First-principles data

v2-sregTM gives Rh7Cd [No. 225] a density of states within about 0.2 eV of the Fermi level of 1.192 states/eV per atom. r2SCAN meta-GGA gives GdAgIn [No. 189] (lattice parameters set to GdCuIn values) a density of states within about 0.2 eV of the Fermi level of 0.423 states/eV per atom, a spin polarisation near the Fermi level of -1.55 % and a largest spin moment on one atom of 6.874 μB. optB88-vdW predicts that MAX-phase Ta2GaC has a density of states within about 0.2 eV of the Fermi level of 0.409 states/eV per atom. r2SCAN meta-GGA predicts that CrPt4AuP [No. 123] (lattice parameters set to CrPt4CoP values) has a density of states within about 0.2 eV of the Fermi level of 0.606 states/eV per atom, a spin polarisation near the Fermi level of 66.31 %, a shear modulus (Hill average) of 71.74 GPa, a Young's modulus (Hill average) of 198.3 GPa, an elastic constant C11 of 347.0 GPa and an elastic constant C12 of 281.5 GPa. DFT (PBEsol) gives ErLi2Au3 [No. 123] (remark: not the ground state; doubtful: the run may have ended in a false, metastable or unconverged electronic or spin state) a density of states within about 0.2 eV of the Fermi level of 1.617 states/eV per atom and a spin polarisation near the Fermi level of -80.64 %. r2SCAN meta-GGA gives NiCoGe [No. 107] a density of states within about 0.2 eV of the Fermi level of 0.664 states/eV per atom, a mean Fermi velocity of 4.114 10⁵ m/s, a spin polarisation near the Fermi level of -35.83 % and a largest spin moment on one atom of 1.258 μB. r2SCAN meta-GGA predicts that PdAu2In4 [No. 166] has a density of states within about 0.2 eV of the Fermi level of 0.364 states/eV per atom. LDA (VWN) predicts that UReB3 [No. 194] ((0001) in-plane biaxial strain of +3.6%) has a density of states within about 0.2 eV of the Fermi level of 0.852 states/eV per atom. HSE12s gives IrSn2 [No. 225] ((110) in-plane biaxial strain of +1.5%) a density of states within about 0.2 eV of the Fermi level of 0.349 states/eV per atom and a mean Fermi velocity of 8.641 10⁵ m/s. DFT (PBEsol) predicts that Y2Zn2Pb [No. 127] (remark: doubtful) has a density of states within about 0.2 eV of the Fermi level of 0.516 states/eV per atom. OFR2 gives GeSiC [No. 119] ((001) in-plane biaxial strain of +3%, no out-of-plane cell relaxation) a density of states within about 0.2 eV of the Fermi level of 0.059 states/eV per atom. DFT-LDA gives rutile IrO2 a density of states within about 0.2 eV of the Fermi level of 0.461 states/eV per atom. HSE06 hybrid DFT predicts that In2Ga2BAs5 [No. 160] has a density of states within about 0.2 eV of the Fermi level of 0.024 states/eV per atom. mTASK predicts that La2LuScGa4 [No. 123] has a density of states within about 0.2 eV of the Fermi level of 0.470 states/eV per atom. HISS gives CaPt2GeSi [No. 129] a density of states within about 0.2 eV of the Fermi level of 0.319 states/eV per atom. AM05 gives IrPtNi2Al4 [No. 107] (+3% [110] uniaxial strain) a density of states within about 0.2 eV of the Fermi level of 0.471 states/eV per atom. optB86b-vdW gives SrCo4P3 [No. 123] (lattice parameters set to SrRh4P3 values) a density of states within about 0.2 eV of the Fermi level of 0.860 states/eV per atom. LAK predicts that Sc3InO [No. 221] (+1% [111] uniaxial strain) has a density of states within about 0.2 eV of the Fermi level of 0.735 states/eV per atom, an energy relative to the unstrained cell of 0.666 meV/atom and a uniaxial stress, positive in tension of 1.680 GPa. HSE06 hybrid DFT predicts that AgCuSn [No. 139] has a density of states within about 0.2 eV of the Fermi level of 0.252 states/eV per atom. DFT-LDA gives Pt7Co [No. 225] a density of states within about 0.2 eV of the Fermi level of 1.552 states/eV per atom, a spin polarisation near the Fermi level of -26.96 % and a largest spin moment on one atom of 2.026 μB. r²SCAN-L gives CaAgTe2 [No. 123] (lattice parameters set to CaAgSe2 values) a density of states within about 0.2 eV of the Fermi level of 0.405 states/eV per atom and a mean Fermi velocity of 5.899 10⁵ m/s. HSE12 predicts that MnCo2In [Fm-3m] has a density of states within about 0.2 eV of the Fermi level of 0.224 states/eV per atom, a spin polarisation near the Fermi level of -2.23 % and a largest spin moment on one atom of 4.299 μB. DFT (PBEsol) predicts that SrCuGa [No. 194] has a density of states within about 0.2 eV of the Fermi level of 0.785 states/eV per atom. WC gives Rh2Pd3 [No. 166] a density of states within about 0.2 eV of the Fermi level of 1.759 states/eV per atom. optB88-vdW gives Mg4IrPtAl2 [No. 187] (at p = 4 GPa) a density of states within about 0.2 eV of the Fermi level of 0.439 states/eV per atom. HSE06+D3(BJ) predicts that TaO2 [No. 166] has a density of states within about 0.2 eV of the Fermi level of 0.498 states/eV per atom. GFN1-xTB (tight binding) predicts that Ge7Si2C [No. 160] (at p = 6 GPa) has a density of states within about 0.2 eV of the Fermi level of 0.098 states/eV per atom. DFT (PBEsol) gives CrFe4Rh [F-43m] (+1.5% biaxial strain in the (001) plane) (remark: doubtful) a density of states within about 0.2 eV of the Fermi level of 0.839 states/eV per atom, a spin polarisation near the Fermi level of 15.12 %, a largest spin moment on one atom of 2.302 μB, a magnetocrystalline anisotropy (positive for an easy axis) of -0.020 meV/atom, a magnetocrystalline anisotropy per volume (positive for an easy axis) of -0.274 MJ/m³ and an orbital moment of the most magnetic element of 0.009 μB. rSCAN predicts that 2H-NbS2 (-0.75% [1-100] uniaxial strain) has a density of states within about 0.2 eV of the Fermi level of 0.878 states/eV per atom. DFT (PBEsol) predicts that Ti2TaVN2 [No. 99] ((100) in-plane biaxial strain of -1.5%) has a density of states within about 0.2 eV of the Fermi level of 0.460 states/eV per atom, an energy relative to the unstrained cell of 7.404 meV/atom and a mean in-plane stress, positive in tension of -6.538 GPa. DFT-LDA gives NiGe2 [C2/m] a density of states within about 0.2 eV of the Fermi level of 0.337 states/eV per atom. r2SCAN meta-GGA predicts that MgFeIrSn [F-43m] has a density of states within about 0.2 eV of the Fermi level of 1.312 states/eV per atom, a mean Fermi velocity of 2.546 10⁵ m/s, a spin polarisation near the Fermi level of -67.64 % and a largest spin moment on one atom of 2.587 μB.